Simulation summary

diffusion of the Si vacancy along the coincidence interface of Si-terminated CoSi2(111) with Ru(0001), 7:13 surface unit cells, twist angle 5.2°, in-plane strain in Ru of 2% and 2% / RPBE (remark: the same calculation in r2SCAN missed its lab check; an idealized interface) / ΔE_seg (reference: same defect in bulk CoSi2, negative = segregation favored) -0.33 eV